{"formula": "YHfZn4", "sg": "P4/mmm", "xc": "DFT (r2SCAN)", "density [g/cm³]": 8.288, "mean distance to the nearest neighbour [Å]": 2.756, "lattice constant a [Å]": 3.091, "lattice constant c [Å]": 11.09, "mean distance from the Zn site to its first shell of neighbours [Å]": 2.857}
{"formula": "BaSr3S4", "sg": "P4/mmm", "xc": "DFT-PBEsol", "remark": "without LO-TO splitting", "highest zone-center phonon [cm-1]": 252}
{"formula": "Ga2Si2O7", "sg": "C2/m", "xc": "DFT (r2SCAN)", "volume [Å³/atom]": 10.4}
{"formula": "NaLuAs2O6", "sg": "R3", "xc": "DFT (r2SCAN)", "hole mass (harmonic mean over directions) [m_e]": 1.413}
{"formula": "Cd5HgSe6", "sg": "P3m1", "xc": "PBEsol+D3", "remark": "doubtful: it includes the strain energy of another functional's geometry", "formation energy [eV/atom]": -0.46}
{"formula": "Co4In3Ge", "sg": "Pmmm", "xc": "DFT (r2SCAN)", "volume [Å³/atom]": 14.3}
{"formula": "Hf2PdSi2", "sg": "Immm", "xc": "DFT-PBEsol", "remark": "without LO-TO splitting", "highest zone-center phonon [cm-1]": 465}
{"formula": "ZrPtNi4", "sg": "F-43m", "xc": "EAM (force field)", "longitudinal speed of sound in a polycrystal [km/s]": 4.995, "transverse speed of sound in a polycrystal [km/s]": 2.481, "elastic Debye temperature [K]": 355.5}
{"formula": "Ba2CoGa", "sg": "R3m", "case": "uniaxial strain ∥ [11-20]: +1%", "xc": "DFT (r2SCAN)", "lattice constant a [Å]": 4.276, "lattice constant c [Å]": 26.78, "density [g/cm³]": 4.697, "mean distance to the nearest neighbour [Å]": 2.871, "shortest distance from Co to its first shell of neighbours [Å]": 2.468, "longest distance from Co to its first shell of neighbours [Å]": 2.486}
{"formula": "In4Al4NAs7", "sg": "R3m", "case": "under 1 GPa", "xc": "MACE-MPA-0+D3(BJ) (machine-learned potential)", "remark": "without LO-TO splitting", "highest zone-center phonon [cm-1]": 684}
{"formula": "BaMgPF", "sg": "P4/nmm", "xc": "hybrid DFT (HSE06)", "computed band gap [eV]": 2.49}
{"formula": "CaInGaTe2S2", "sg": "P1", "xc": "PET-MAD-S 1.6 (machine-learned potential)", "formation energy [eV/atom]": -1.00}
{"formula": "VPd2Au", "sg": "Fmmm", "xc": "hybrid DFT (HSE06)", "magnetic moment [μB/atom]": 0.00}
{"formula": "EuAg2Si2", "sg": "I4/mmm", "xc": "DFT (r2SCAN)", "magnetic moment [μB/atom]": 1.36}
{"formula": "InAlO3", "sg": "C2/m", "xc": "rVV10", "lowest optical phonon at the zone centre (negative if imaginary) [cm⁻¹]": 96.45}
{"formula": "TiVSn2O8", "sg": "Immm", "xc": "DFT (r2SCAN)", "remark": "without LO-TO splitting", "highest zone-center phonon [cm-1]": 791}